Crystal & System & Theory & Remark & Total spin-up minus spin-down population of the Hf atoms [electrons] & Total spin-up minus spin-down population of the Mg atoms [electrons] & Total spin-up minus spin-down population of the O atoms [electrons] \\
\hline
ferroelectric orthorhombic HfO$_2$ & magnesium-vacancy pair ($\mathrm{Mg_{Hf}}$–$\mathrm{V_{O}}$), S = 1/2 center of charge -1 and roughly C1 symmetry, on the O site coordinated by 3 Hf at 2.10 Å on average & r²SCAN on HSE06 geometries & the electron may be partly the host's own & 0.51 & 0.12 & 0.37 \\